DFT results

With DFT (PBEsol), we obtain for MgCdSn2O6 (space group R3) (remark: doubtful: it includes the strain energy of another functional's geometry) a heat of formation of -1.82 eV atom⁻¹.
Calculations on NaGaS2 (space group P-6m2) with r2SCAN+D3(BJ) yield a heat of formation of -0.34 eV atom⁻¹.
With MACE-MPA-0 (machine-learned potential), we obtain for ZnAlC (space group F-43m) a heat of formation of 0.60 eV atom⁻¹.
Calculations on AlAgTi (space group #156) with r2SCAN meta-GGA yield a heat of formation of -0.04 eV atom⁻¹.
With rSCAN, we obtain for CrSBr (space group #59) (remark: doubtful: it includes the strain energy of another functional's geometry) a heat of formation of -1.15 eV atom⁻¹.
Calculations on InB$_2$P$_3$ (space group #63) with DFT-LDA (remark: doubtful: it includes the strain energy of another functional's geometry) yield a heat of formation of 0.33 eV atom⁻¹.
With PBE+D3(BJ), we obtain for SbNbS$_4$ (space group #8) a heat of formation of -0.59 eV atom⁻¹.
Calculations on Zn$_5$Pb$_2$STe$_6$ (space group #160) with SevenNet-0+D3(BJ) (machine-learned potential) yield a heat of formation of -0.37 eV atom⁻¹.
Calculations on Ta$_2$LiKO$_6$ (space group #155) with DFT (PBE) (remark: doubtful: it includes the strain energy of another functional's geometry) yield a heat of formation of -2.61 eV atom⁻¹.
With MACE-MPA-0+D3(BJ) (machine-learned potential), we obtain for TiZrSr$_2$O$_6$ (space group #87) a heat of formation of -3.42 eV atom⁻¹.
With SevenNet-l3i5 (machine-learned potential), we obtain for AlAuO$_2$ (space group #123) (remark: doubtful: it includes the strain energy of another functional's geometry) a heat of formation of -1.05 eV atom⁻¹.
Calculations on Ti$_2$LaNaS$_6$ (space group #38) with DFT (PBE) yield a heat of formation of -1.37 eV atom⁻¹.
Calculations on CrCoGe$_2$ (space group #4) with vdW-DF2 (remark: doubtful: it includes the strain energy of another functional's geometry) yield a heat of formation of 0.35 eV atom⁻¹.
Calculations on Sc3Al2N5 (space group C2/m) with PET-OMAD-S (machine-learned potential) yield a heat of formation of -1.72 eV atom⁻¹.
With r2SCAN+rVV10, we obtain for AlLaBaO$_4$ (space group #107) a heat of formation of -3.47 eV atom⁻¹.
Calculations on SnTiPb$_2$O$_6$ (space group #107) with DFT (PBE) yield a heat of formation of -1.86 eV atom⁻¹.